Computed values

amorphous phase of In-Ga-Zn-O with 1:2:1 cation stoichiometry, Zn atom (neighbours O at 1.94, 1.97, 2.01 and 2.05 Å; nearest metal In at 2.96 Å; 4.78 Å from the defect) at an O vacancy with two H 2.4 and 2.7 Å away (charge +1; as H2; the missing O was bonded to 1 In, 1 Ga and 1 Zn; the metals nearest to the vacant site are Ga at 2.0 Å, Zn at 2.0 Å, In at 2.9 Å, Ga at 3.1 Å and Ga at 3.2 Å); LAK on r2SCAN geometries (remark: a learned potential made the glass; this form is never the stable one in HSE06); s-projected atomic spin population (PAW sphere): 0.003 electrons; on-site p spin magnetisation within the PAW radius: 0.003 electrons; d-projected spin population within the atomic PAW sphere: 0.001 electrons
amorphous ternary oxide containing indium and gallium in a mole ratio of 1 to 5, In atom (neighbours O at 2.13, 2.13, 2.13, 2.14, 2.25 and 2.35 Å; nearest metal Ga at 3.15 Å; 4.86 Å from the defect) at an O vacancy holding one H (charge 0; as H on metal; the missing O was bonded to 1 In and 2 Ga; nearest metals Ga at 1.7 Å, In at 1.9 Å, Ga at 2.3 Å, Ga at 3.3 Å and In at 3.4 Å); HSE06 on r2SCAN geometries (remark: a learned potential made the glass; this form is never the stable one in HSE06); s-projected atomic spin population (PAW sphere): 0.003 electrons; on-site p spin magnetisation within the PAW radius: 0.002 electrons; d-projected spin population within the atomic PAW sphere: 0.001 electrons
amorphous phase of In-Ga-Zn-O with 4:2:3 cation stoichiometry, In atom (neighbours O at 2.13, 2.17, 2.17, 2.18 and 2.26 Å; H at 2.13 Å; nearest metal In at 2.92 Å; 2.03 Å from the defect) at an O vacancy holding one H (charge 0; as H on metal; the missing O was bonded to 3 In; nearest metals In at 2.0 Å, In at 2.0 Å, In at 2.3 Å, Zn at 2.8 Å and Zn at 3.0 Å); DFT-r2SCAN (remark: a learned potential made the glass; it may ionize in a larger cell; this form is never the stable one in HSE06); s-projected atomic spin population (PAW sphere): 0.004 electrons; on-site p spin magnetisation within the PAW radius: 0.005 electrons; d-projected spin population within the atomic PAW sphere: 0.004 electrons
amorphous phase of In-Ga-Zn-O with 3:1:2 cation stoichiometry, Zn atom (neighbours O at 1.95, 1.96 and 1.96 Å; nearest metal Ga at 2.89 Å; 1.72 Å from the defect) at an O vacancy with one H 3.6 Å away (charge 0; as H on metal; the missing O was bonded to 3 In and 1 Ga; the metals nearest to the vacant site are Zn at 1.7 Å, Ga at 1.8 Å, In at 2.5 Å, Zn at 2.9 Å and Zn at 3.5 Å); HSE06 on r2SCAN geometries (remark: a learned potential made the glass; this form is never the stable one in HSE06); s-projected atomic spin population (PAW sphere): 0.038 electrons; on-site p spin magnetisation within the PAW radius: 0.043 electrons; d-projected spin population within the atomic PAW sphere: 0.008 electrons
Ga2O3 with an amorphous structure, Ga atom (neighbours O at 1.86, 1.88, 1.89 and 1.92 Å; nearest metal Ga at 2.99 Å; 3.99 Å from the defect) at an O vacancy with one H 3.0 Å away (charge 0; as H on metal; the missing O was bonded to 3 Ga; the metals nearest to the vacant site are Ga at 1.2 Å, Ga at 1.8 Å, Ga at 2.5 Å, Ga at 3.1 Å and Ga at 3.2 Å); DFT-r2SCAN (remark: a learned potential made the glass; this form is never the stable one in HSE06); s-projected atomic spin population (PAW sphere): 0.002 electrons; on-site p spin magnetisation within the PAW radius: 0.002 electrons; d-projected spin population within the atomic PAW sphere: 0.001 electrons
InGaZnO4 with an amorphous structure, In atom (neighbours O at 2.13, 2.14 and 2.32 Å; nearest metal Zn at 2.88 Å; 2.36 Å from the defect) with the most spin in its sphere at an O vacancy holding one H (charge 0; as H on metal; the missing O was bonded to 3 In and 1 Zn; nearest metals Zn at 1.8 Å, In at 2.2 Å, In at 2.4 Å, In at 2.4 Å and Ga at 3.7 Å); HSE06 on r2SCAN geometries (remark: a learned potential made the glass; it may ionize in a larger cell; this form is never the stable one in HSE06); s-projected atomic spin population (PAW sphere): 0.232 electrons; on-site p spin magnetisation within the PAW radius: 0.054 electrons; d-projected spin population within the atomic PAW sphere: 0.001 electrons
amorphous phase of In-Ga-Zn-O with 4:1:1 cation stoichiometry, In atom (neighbours O at 2.04, 2.06, 2.11, 2.22 and 2.23 Å; nearest metal Ga at 3.09 Å; 3.73 Å from the defect) at an O vacancy with one H 2.9 Å away (charge 0; as H on metal; the missing O was bonded to 3 In and 1 Zn; the metals nearest to the vacant site are In at 2.1 Å, In at 2.2 Å, Zn at 2.3 Å, In at 2.3 Å and In at 3.6 Å); DFT-r2SCAN (remark: a learned potential made the glass; it may ionize in a larger cell; this form is never the stable one in HSE06); s-projected atomic spin population (PAW sphere): 0.008 electrons; on-site p spin magnetisation within the PAW radius: 0.004 electrons; d-projected spin population within the atomic PAW sphere: 0.001 electrons
amorphous In-Ga-Zn oxide (In:Ga:Zn = 2:3:1), O atom (neighbours Ga at 1.92 Å (which has 4 O), Zn at 1.98 Å (4 O), In at 2.13 Å (5 O), Ga at 2.17 Å (5 O); 2.05 Å from the defect) at an O vacancy with one H 3.4 Å away (charge 0; as H on metal; the missing O was bonded to 2 In and 2 Ga; the metals nearest to the vacant site are In at 2.2 Å, In at 2.3 Å, Zn at 2.4 Å, In at 2.7 Å and Ga at 3.2 Å); HSE06 on r2SCAN geometries (remark: a learned potential made the glass; this form is never the stable one in HSE06); s-projected atomic spin population (PAW sphere): 0.006 electrons; on-site p spin magnetisation within the PAW radius: 0.026 electrons
amorphous ternary oxide containing gallium and zinc in a mole ratio of 5 to 1, Ga atom (neighbours O at 1.87, 1.88, 1.90, 1.95 and 2.18 Å; nearest metal Ga at 2.91 Å; 6.79 Å from the defect) at an O vacancy (charge +1; the missing O was bonded to 4 Ga; nearest metals Ga at 1.8 Å, Ga at 2.0 Å, Ga at 2.2 Å, Ga at 2.4 Å and Ga at 3.0 Å); HSE06 on r2SCAN geometries (remark: a learned potential made the glass; this form is never the stable one in HSE06); s-projected atomic spin population (PAW sphere): 0.005 electrons; on-site p spin magnetisation within the PAW radius: 0.004 electrons; d-projected spin population within the atomic PAW sphere: 0.001 electrons
amorphous phase of In-Ga-Zn-O with 1:3:6 cation stoichiometry, O atom (neighbours Zn at 1.85 Å (which has 3 O), Zn at 1.98 Å (5 O), In at 2.17 Å (4 O); 2.78 Å from the defect) at an O vacancy holding one H (charge 0; as H on metal; the missing O was bonded to 1 In, 1 Ga and 2 Zn; nearest metals Ga at 1.9 Å, Zn at 2.0 Å, Zn at 2.3 Å, In at 2.8 Å and Ga at 3.6 Å); LAK on r2SCAN geometries (remark: a learned potential made the glass; it may ionize in a larger cell; this form is never the stable one in HSE06); s-projected atomic spin population (PAW sphere): 0.008 electrons; on-site p spin magnetisation within the PAW radius: 0.057 electrons
amorphous ternary oxide containing indium and gallium in a mole ratio of 2 to 1, Ga atom (neighbours O at 1.85, 1.86 and 1.88 Å; H at 1.59 Å; nearest metal Ga at 3.04 Å; 1.59 Å from the defect) at an O vacancy with one H 2.7 Å away (charge 0; as H on metal; the missing O was bonded to 2 In and 2 Ga; the metals nearest to the vacant site are In at 1.9 Å, Ga at 2.1 Å, In at 2.2 Å, Ga at 2.5 Å and Ga at 3.6 Å); HSE06 on r2SCAN geometries (remark: a learned potential made the glass; this form is never the stable one in HSE06); s-projected atomic spin population (PAW sphere): 0.004 electrons; on-site p spin magnetisation within the PAW radius: 0.013 electrons; d-projected spin population within the atomic PAW sphere: 0.003 electrons
amorphous phase of In-Ga-Zn-O with 10:1:1 cation stoichiometry, In atom (neighbours O at 2.10, 2.17, 2.24 and 2.35 Å; nearest metal In at 3.16 Å; 2.08 Å from the defect) with the most spin in its sphere at an O vacancy holding one H (charge 0; as H on metal; the missing O was bonded to 2 In and 1 Ga; nearest metals In at 2.1 Å, Ga at 2.2 Å, In at 2.4 Å, Zn at 3.8 Å and In at 3.9 Å); LAK on r2SCAN geometries (remark: a learned potential made the glass; it may ionize in a larger cell; this form is never the stable one in HSE06); s-projected atomic spin population (PAW sphere): 0.171 electrons; on-site p spin magnetisation within the PAW radius: 0.084 electrons; d-projected spin population within the atomic PAW sphere: -0.004 electrons
amorphous ternary oxide containing indium and zinc in a mole ratio of 1 to 1, O atom (neighbours Zn at 1.93 Å (which has 3 O), Zn at 1.93 Å (4 O), Zn at 1.99 Å (4 O), Zn at 2.17 Å (4 O); 3.57 Å from the defect) at an O vacancy holding one H (charge 0; as H on metal; the missing O was bonded to 1 In and 2 Zn; nearest metals Zn at 1.6 Å, In at 2.1 Å, Zn at 2.3 Å, In at 2.9 Å and Zn at 3.4 Å); LAK on r2SCAN geometries (remark: a learned potential made the glass; this form is never the stable one in HSE06); s-projected atomic spin population (PAW sphere): 0.005 electrons; on-site p spin magnetisation within the PAW radius: 0.075 electrons
amorphous In-Zn oxide (In:Zn = 5:1), O atom (neighbours In at 2.06 Å (which has 4 O), In at 2.12 Å (5 O), In at 2.15 Å (6 O); 2.56 Å from the defect) at an O vacancy with one H 2.3 Å away (charge 0; as H on metal; the missing O was bonded to 3 In; the metals nearest to the vacant site are In at 1.9 Å, In at 2.1 Å, In at 2.2 Å, In at 2.9 Å and In at 3.3 Å); DFT-r2SCAN (remark: a learned potential made the glass; it may ionize in a larger cell; this form is never the stable one in HSE06); s-projected atomic spin population (PAW sphere): 0.007 electrons; on-site p spin magnetisation within the PAW radius: 0.079 electrons
amorphous In-Ga-Zn oxide (In:Ga:Zn = 1:1:4), O atom (neighbours Ga at 1.85 Å (which has 4 O), Zn at 1.94 Å (4 O), In at 2.05 Å (2 O); 3.57 Å from the defect) at an O vacancy holding one H (charge 0; as H on metal; the missing O was bonded to 1 In and 2 Zn; nearest metals Zn at 1.8 Å, Zn at 1.9 Å, In at 2.5 Å, Zn at 2.8 Å and In at 3.0 Å); LAK on r2SCAN geometries (remark: a learned potential made the glass; this form is never the stable one in HSE06); s-projected atomic spin population (PAW sphere): 0.005 electrons; on-site p spin magnetisation within the PAW radius: 0.098 electrons
amorphous ternary oxide containing gallium and zinc in a mole ratio of 1 to 5, Ga atom (neighbours O at 1.83, 1.89 and 1.89 Å; nearest metal Zn at 2.73 Å; 1.82 Å from the defect) with the most spin in its sphere at an O vacancy holding one H (charge 0; as H on metal; the missing O was bonded to 2 Ga and 1 Zn; nearest metals Ga at 1.8 Å, Ga at 1.8 Å, Zn at 1.9 Å, Zn at 3.3 Å and Zn at 3.4 Å); HSE06 on r2SCAN geometries (remark: a learned potential made the glass; it may ionize in a larger cell; this form is never the stable one in HSE06); s-projected atomic spin population (PAW sphere): 0.158 electrons; on-site p spin magnetisation within the PAW radius: 0.133 electrons; d-projected spin population within the atomic PAW sphere: 0.003 electrons